First-principles data

compound, space group, case, theory, remark, result
TaSi2, P3112, "Ru substituting for Si, 1 in 18", r2SCAN meta-GGA, -, energy of substitution 1.60 eV
LaAlGeO5, C2/c, -, HSE06 hybrid DFT, -, unit cell dimension a 6.683 Å; b lattice parameter 8.896 Å; unit-cell parameter c 6.901 Å
Fr2NaFeCl6(110) surface, Fm-3m, 7.3-Å-thick slab, r²SCAN+rVV10, doubtful: the result may have an error that comes from the set-up or the analysis, maximum site-projected spin moment 4.019 μB
BaAu2SnSb(100) surface, I-4m2, 9.4-Å-thick slab, DFT (PBEsol), -, calculated VBM–CBM gap 0.00 eV
YNb2O6(010) surface, C2/m, 3.8-Å-thick slab, HSE06 hybrid DFT, -, work function 3.70 eV
In2GaBSb4, Pm, -, optB88-vdW, -, electronic DOS in a window of about ±0.4 eV centered on the Fermi energy 0.152 states/eV per atom
CoCu2Al2, I4mm, -, r²SCAN+rVV10, doubtful: it includes the strain energy of another functional's geometry, heat of formation -0.20 eV/atom
Hf2Ir2CoNiAlGa, I212121, -, TM, -, electronic DOS in a window of about ±0.4 eV centered on the Fermi energy 0.448 states/eV per atom; spin polarization near the Fermi level 26.97 %; maximum site-projected spin moment 1.205 μB